{"compound": "a single Co adatom on Ir(111) under 3% of biaxial compression", "method": "r2SCAN+rVV10", "distance to the nearest Ir atom (at the easiest hop's saddle) [Å]": 2.40, "height above the clean surface's outermost atom (at the easiest hop's saddle) [Å]": 1.99, "Bader charge (at the easiest hop's saddle) [e]": 0.51, "magnitude of its Hirshfeld spin moment (at the easiest hop's saddle) [μB]": 2.24}